First-principles data

compound  system  method  remark  ¹⁷O quadrupolar coupling constant C_Q [MHz]
underdense amorphous InGaZnO$_{4}$ of density 4.75 g/cm³  O atom (bonded to 1 In, 1 Ga and 1 Zn; 3.60 Å from the defect) at interstitial H (charge +1; as a hydroxyl; nearest metals Ga at 2.4 Å, Zn at 2.5 Å, Zn at 2.7 Å, Zn at 2.7 Å and Zn at 3.2 Å)  LAK on r2SCAN geometries  such values missed their lab check; a learned potential made the glass  4.05